beta-Si$_{3}$N$_{4}$ (0001) (clean surface), surface Si atom (bonded to 3 N, and to O of the adsorbate; 0.3 Å below the adsorbate-free surface's top heavy atom; Si-N 1.69 to 1.78 Å, Si-adsorbate O 1.68 Å) beside intact adsorbed Mo(CO)6, 0.67 nm⁻² coverage by HSE06 ΔSCF on r²SCAN+rVV10 geometries (remark: its lab check passed, but had no case like this; the surface is metastable, as it has a lower form; at best metastable, as a reacted form is lower) => E$_{B}$(Si 2p3/2) (adsorbate-free surface E$_{vac}$ = 0, calibrated to one experimental line) 107.99 eV, Si 2p3/2 binding energy shift relative to the substrate peak 1.17 eV
Si0.5Ge0.5(100)-(2×1), with one H on each dimer atom, surface Si atom (bonded to H, Si and Ge, and to F of the adsorbate; level with the adsorbate-free surface's top heavy atom) beside reacted SF4 (split into F3S (on Ge) and F (on Si)), coverage 0.82 per nm² by r²SCAN ΔSCF on r²SCAN+rVV10 geometries (remark: its lab check passed, but had no case like this; one random arrangement of the alloy; other products may be lower) => E$_{B}$(Si 2p3/2) (adsorbate-free surface E$_{vac}$ = 0, calibrated to one experimental line) 105.23 eV, Si 2p3/2 binding energy shift relative to the substrate peak 1.28 eV, initial-state Si 2p3/2 chemical shift referenced to the substrate signal 0.54 eV, relaxation contribution to the Si 2p3/2 chemical shift with respect to the substrate peak 0.74 eV
Si(100)-(2×1), with one NH2 and one H on each dimer, and every NH2 on the same side of the row, surface Si atom (bonded to 3 Si, and to F of the adsorbate; 2.8 Å below the adsorbate-free surface's top heavy atom) beside reacted NF3 (split into N (on Si) and 3 × F (on Si)), coverage 0.85 per nm² by PBEsol ΔSCF on r²SCAN+rVV10 geometries (remark: other products may be lower) => E$_{B}$(Si 2p3/2) (adsorbate-free surface E$_{vac}$ = 0, calibrated to one experimental line) 104.36 eV, Si 2p3/2 binding energy shift relative to the substrate peak 0.98 eV